Calculated properties

GGA-PBEsol run on InLa₅O₁₂Sc₂ (space group P1, no. 1) finished: ΔE_mix vs. R3̄ In₃ScO₆ and R3̄ La₃ScO₆ = 23.16 meV atom⁻¹
r²SCAN+rVV10+SOC run on Cs₃I₅Rb₂ (space group C2/m, no. 12) (remark: doubtful: it includes the strain energy of another functional's geometry) finished: formation energy = -1.93 eV/atom
SOGGA run on AuF₂ (space group Cmce, no. 64), 2D form, 1-layer slab finished: work function = 6.38 eV
rMS-RPBEl run on MgSc4In3 (space group Pmma) finished: mean density of states in a window of roughly ±0.4 eV centred on E_F = 0.778 states/eV per atom
GGA-PBEsol run on Al₃Mg₃Zn(101̄0) surface (space group P6₃/m, no. 176), 13.7 Å thick film finished: mean density of states in a window of roughly ±0.2 eV centred on E_F = 0.382 states/eV per atom
GGA-PBEsol run on Ag2In2SSe3 (space group C2), Cl substituting for S, 1 in 4 finished: energy of substitution = 0.39 eV
r²SCAN+SOC run on AgPd₂Sb(110) surface (space group Fm3̄m, no. 225), 11.4 Å thick film finished: calculated band gap = 0.00 eV
r²SCAN run on Ga₂IrTi₅(100) surface (space group I4/mmm, no. 139), 11.3 Å thick film finished: mean density of states in a window of roughly ±0.2 eV centred on E_F = 0.998 states/eV per atom
r²SCAN run on BiMg₈(100) surface (space group I4/mmm, no. 139), 4.9 Å thick film finished: E_surf = 0.80 J/m^2
GGA-PBEsol run on HfRu2Si2 (space group I4/mmm) finished: cell volume per atom = 15.2 Å³ per atom
r²SCAN run on AsGa₂In₂N₃(010) surface (space group Cm, no. 8), 3.4 Å thick film finished: E_vac − E_CBM = 3.53 eV
PET-OMat-S (machine-learned potential) run on BeS₃Te₂Zn₄ (space group R3m, no. 160) finished: G_H = 26.01 GPa, VRH-averaged elastic modulus E = 67.68 GPa, C11 = 89.18 GPa, C12 = 41.02 GPa, C13 = 32.72 GPa, C33 = 120.5 GPa
GGA-PBEsol run on CdS₃Zn₂ (space group Cm, no. 8), neutral Cd vacancy (site 1 of 2), 36 atoms/cell finished: calculated width of the largest electronic gap close to E_F = 1.694 eV, calculated E_gap (HOMO-LUMO) = 0.000 eV
GGA-PBEsol run on InSe (space group Pmmn, no. 59), Pb substituting for In (6-fold site), 1 out of 12 finished: mean density of states in a window of roughly ±0.4 eV centred on E_F = 0.166 states/eV per atom
r²SCAN run on AgCuZr (space group P6̄m2, no. 187), Sc substituting for Zr, 1 out of 12 finished: mean density of states in a window of roughly ±0.4 eV centred on E_F = 0.638 states/eV per atom
PET-OMat-S (machine-learned potential) run on NaNb₂O₇Sc (space group C2, no. 5) finished: G_H = 30.70 GPa, VRH-averaged elastic modulus E = 82.88 GPa, highest Gamma-point phonon wavenumber of the calculated cell = 851.7 cm-1, ν_H = 0.350, longitudinal sound velocity v_l (polycrystalline) = 6.042 km s⁻¹, isotropic aggregate V_S = 2.905 km s⁻¹
r²SCAN run on BaIn2Po4 (space group I422) finished: calculated band gap = 0.63 eV
r²SCAN run on CsP₃Zn₄ (space group P4/mmm, no. 123), K substituting for Cs, 1 out of 4 finished: lattice constant a = 4.049 angstrom, c-axis length = 10.31 angstrom, mean dopant-site bond length (CN = 20) = 3.927 angstrom, change in average atomic volume = -1.443 %
r²SCAN run on In₃Ru₂Sc₃ (space group P31m, no. 157), neutral interstitial In, 24 atoms/cell finished: maximum displacement of a host atom from its unrelaxed position = 0.357 angstrom
r²SCAN run on C₃Mg₂(010) surface (space group C2/m, no. 12), 7.0 Å thick film finished: E_surf = 0.77 J/m^2
r²SCAN run on La2Pd6P (space group R-3m), (0001) surface, 17.0 Å film finished: ⟨d_NN⟩ = 2.521 angstrom, geometric slab thickness excluding atomic radii = 14.47 angstrom, separation of the closest pair of atoms = 2.388 angstrom
r²SCAN run on AgFNiO₄S (space group P1̄, no. 2), neutral O vacancy (site 2 of 4), 32 atoms/cell finished: average outward displacement of the defect's nearest neighbors = -0.073 angstrom, maximum displacement of a host atom from its unrelaxed position = 0.339 angstrom
r²SCAN run on TiAl3-type Pd₃Ta, Ag substituting for Ta, 1 out of 9 finished: mean density of states in a window of roughly ±0.4 eV centred on E_F = 0.431 states/eV per atom
HISS run on Cs2IrF2Br4 (space group C2/m), Al substituting for Ir, 1 in 4 (remark: doubtful) finished: calculated width of the largest electronic gap close to E_F = 1.619 eV
HSE06+D3(BJ) run on PtTe (space group R3̄m, no. 166), Ge substituting for Te, 1 out of 14 finished: mean density of states in a window of roughly ±0.4 eV centred on E_F = 0.367 states/eV per atom
r²SCAN run on L12 CrPt₃ (space group Pm3̄m, no. 221), Ca substituting for Cr, 1 out of 8 finished: mean density of states in a window of roughly ±0.4 eV centred on E_F = 1.105 states/eV per atom, electron spin polarization in an energy window around E_F = 43.80 %, max. atomic spin moment m_s = 3.212 μB
vdW-DF2 run on Ag₂Ca₃Mg (space group P4/mmm, no. 123) finished: mean density of states in a window of roughly ±0.4 eV centred on E_F = 0.767 states/eV per atom
HSE06 run on GeIrTi(001) surface (space group Pnma, no. 62), 3.7 Å thick film finished: mean density of states in a window of roughly ±0.2 eV centred on E_F = 0.497 states/eV per atom
GGA-PBEsol run on AuCoO2 (space group R-3m), neutral Co vacancy, 28-atom cell finished: calculated E_gap (HOMO-LUMO) = 0.000 eV
HISS run on AsBiCa₂Cd(010) surface (space group Cmc2₁, no. 36), 8.1 Å thick film finished: calculated minimum direct energy gap = 1.215 eV
GGA-PBEsol run on orthorhombic perovskite CaO₃Ti, Cu substituting for Ca, 1 out of 8 finished: energy of substitution = 6.77 eV
r²SCAN run on MgMnVP2O8F2 (space group P-1), neutral V interstitial, 30-atom cell finished: M_tot per cell = 17 μB, max. atomic spin moment m_s = 4.344 μB